Calculated properties

AcCuTeO6 (space group P312) was studied in r2SCAN meta-GGA, where its magnitude of ms(Cu) with SOC equals 1.02 Bohr magnetons and its magnitude of ms(O) with SOC equals 0.14 Bohr magnetons.
Within r2SCAN meta-GGA, monoclinic Li2MnHfS4 (space group P2/m) is found to have a cohesive energy with SOC of 4.57 eV atom⁻¹.
Within r2SCAN meta-GGA, hexagonal Mg3Ru2ZnSn3 (space group P-62m) is found to have a Bader volume averaged over Mg sites of 5.9 Å^3, a Bader volume averaged over Ru sites of 23.3 Å^3, a Bader volume averaged over Zn sites of 24.4 Å^3 and a Bader volume averaged over Sn sites of 23.9 Å^3.
Within r2SCAN meta-GGA, ZrCoAl5 (space group P4/mmm) is found to have an abs(CQ) for Co of 13.1 MHz and a highest NQR transition frequency for Co of 2.81 MHz.